Calculated properties

wurtzite ZnS with 4.17% Mg on the cation sublattice, stress-free, single Zn46Mg2S48 special quasirandom structure, lowest-barrier path found without constraints for polarization reversal in 48 formula units by r2SCAN+rVV10 (remark: not checked against measurements) -> switching barrier Eb 84.1 meV per formula unit
pristine monoclinic HfO2(001), C atom (in C4H10AlO; bonded to 3 H and C; one of 2 alike) of reacted AlMe2(OiPr) (split into C4H10AlO (on Hf and O) and CH3 (on Hf)), adsorption density 0.95 nm⁻² by HSE06 ΔSCF on r2SCAN+rVV10 geometries (remark: its lab check passed, but had no case like this; the surface is metastable, as it has a lower form; other products may be lower) -> C 1s binding energy (referenced to the vacuum level of the adsorbate-free surface, calibrated to one measured line) 290.31 eV
CHCCHCHCCH2C adsorbate on Ir(100) by optB88-vdW//rev-vdW-DF2 (remark: the same calculation in rev-vdW-DF2 missed its lab check) -> ΔE_form (ref. CH4(g) and H2(g)) 5.26 eV
α-gallium mononitride, F in an interstitial position neighboring F in an interstitial position, charge -1, Cs symmetry, local vibrational mode: the 4th highest of 4 found about its light atoms, in a phonon gap by r²SCAN -> modal KE fraction on the defect F with the smaller d_min(F–Ga) 0.20, fraction of the mode's kinetic energy on the defect F atom that is farther from its nearest Ga 0.15, kinetic energy fraction of the mode localized on a Ga neighbor at 1.92 Å from the defect F 0.11, fraction of the mode's kinetic energy on one N atom 2.29 Å from the defect F atom 0.05, kinetic energy fraction of the mode localized on a Ga neighbor at 2.27 Å from the defect F 0.02, angle between the c axis and the displacement of the defect F atom with the shorter nearest-Ga distance 73 °
a-InGaZnO (In:Ga:Zn = 2:3:1), In atom (bonded to 6 O; to 5 O without the defect; 2.74 Å from the defect) at interstitial H (charge -1; as a hydroxyl; nearest metals In at 2.6 Å, Ga at 2.6 Å, In at 2.7 Å, Ga at 2.8 Å and In at 2.8 Å) by LAK on r2SCAN geometries (remark: such values missed their lab check, which had only other elements; a learned potential made the glass; metals trap two of the electrons, and in HSE06 such forms are almost never as stable as charge +1; includes a lasting rearrangement of the glass) -> ¹¹⁵In C_Q 215 MHz
glassy Ga2O3, O atom (bonded to 3 Ga; 3.00 Å from the defect) at interstitial H (charge -1; as a hydroxyl; nearest metals Ga at 2.4 Å, Ga at 2.4 Å, Ga at 2.9 Å, Ga at 3.3 Å and Ga at 3.4 Å) by r²SCAN (remark: not checked against measurements; a learned potential made the glass; metals trap two of the electrons; includes a lasting rearrangement of the glass; without the cell's charged background, about 0.2 eV higher per unit of positive charge; with the core hole its sign may differ) -> initial-state chemical shift of the O 1s binding energy from its mean in the defect-free film -0.33 eV, change in the atom's initial-state O 1s binding energy on introducing the defect -0.46 eV
gaseous ZrCp(NMe2)2, name: (cyclopentadienyl)bis(dimethylamido)zirconium by G0W0@ωB97X-D3(BJ)//ωB97X-D3(BJ) (remark: not checked against measurements) -> ionisation energy of occupied level 1, counted from the highest, degenerate levels grouped 5.4 eV, ionisation energy of occupied level 2, counted from the highest, degenerate levels grouped 7.8 eV, ionisation energy of occupied level 3, counted from the highest, degenerate levels grouped 8.2 eV, ionisation energy of occupied level 4, counted from the highest, degenerate levels grouped 8.8 eV, ionisation energy of occupied level 5, counted from the highest, degenerate levels grouped 9.0 eV, ionisation energy of occupied level 6, counted from the highest, degenerate levels grouped 10.7 eV
borosilicate glass with a 4:15 molar ratio of boron to silicon (model composition Si30B8O72), one HF molecule, deepest energy well in a single cell, centered 2.64 Å from the closest atom of the undisturbed matrix, with a closest contact of 1.69 Å between H and O by r2SCAN on r2SCAN+rVV10 geometries (remark: not checked against measurements; the glass is a bond-switching model) -> incorporation energy E_inc (free-gas reference, negative means bound) -0.42 eV
a 5-atom Fe cluster on bare AlN(10-10), lowest flat-lying form by r2SCAN+rVV10 -> minimum Fe-Fe interatomic distance in the cluster 2.30 angstrom, shortest adsorbate–N(surface) distance 1.91 angstrom, net Bader charge of the cluster 0.32 e, μ_spin(cluster), Hirshfeld 16.2 μB, cluster–substrate binding energy excluding the relaxation of the detached cluster (positive = bound) 9.81 eV
pristine TiN(100), ordered monolayer of the amine C10H6F17N (R-NH2 → RNH2*, R = 1H,1H,2H,2H-perfluorodecyl), grafting density 3.2 molecules/nm², 2 per simulation cell by rev-vdW-DF2 (remark: this kind of calculation missed its lab check; such tilts were far too large) -> average inclination of the tails to the substrate normal 31.5 °
SiO2 on 4H-SiC(0001) and (000-1) (model 4), C atom (bonded to 1 C at 1.65 Å and 3 Si at 1.89 to 2.00 Å; 2.1 Å from the defect's centre; 1.3 Å into the 4H-SiC from the interface at the Si face (0001) of 4H-SiC) at a regular C-C bond with added 2 F (charge -2; 0.2 Å into the amorphous SiO2 from the interface at the Si face (0001) of 4H-SiC) in a stack by r2SCAN ΔSCF on HSE06 geometries (remark: atoms' shifts narrowly missed their lab check; one small model of the interface; the passivant doesn't stay bonded at the defect) -> ΔBE(C 1s) vs. the interior average of defect-free 4H-SiC -0.44 eV
a-InGaZnO (In:Ga:Zn = 2:1:3), O atom (bonded to 4 Zn; 3.45 Å from the defect) at an O vacancy (charge +2; the missing O was bonded to 2 In and 2 Zn; nearest metals In at 2.3 Å, In at 2.6 Å, Zn at 2.7 Å, Zn at 3.0 Å and Zn at 3.1 Å) by r²SCAN (remark: such values missed their lab check; a learned potential made the glass) -> ¹⁷O quadrupole coupling C_Q (eQV_zz/h) 2.32 MHz, asymmetry parameter of the nuclear quadrupole interaction 0.51